{"formula": "ordered Zr0.125Ti0.875N", "sg": "Fm-3m", "case": "dilute-limit P incorporation", "xc": "r2SCAN meta-GGA", "remark": "it replaces N", "enthalpy of dissolution per solute atom at saturation [eV]": 2.83, "volume change ΔV [Å³ per solute atom]": 11.3}
{"formula": "MnP-type PdSi", "case": "dilute-limit Sr incorporation", "xc": "r2SCAN meta-GGA", "remark": "it replaces Si", "enthalpy of dissolution per solute atom at saturation [eV]": 3.15, "volume change ΔV [Å³ per solute atom]": 17.2}